At the HSE level, Mg/Zr co-substituted wurtzite Al0.75Sc0.25N with cation-site fractions of 2.08% Mg and 2.08% Zr (stress-free, one quasi-random Al34Sc12ZrMgN48 cell) (remark: not checked against measurements) shows an a of 3.237 Å and a lattice constant c of 5.008 Å.
According to GGA-PBEsol, anatase-phase TiO2 in which silicon replaces 1 of the titanium atoms in 8 formula units ((101) film at 0% biaxial strain, space group P-42m, the ideal anatase cell's axes) (remark: not checked against measurements) has a lattice constant a of 3.728 Å, a b-axis length of 3.728 Å, a lattice parameter c of 9.486 Å and a volume per f.u. of 32.97 Å^3.